Computed values

[DFT-r2SCAN] Hg3Cd in P63/m: ΔH_f = 0.02 eV/atom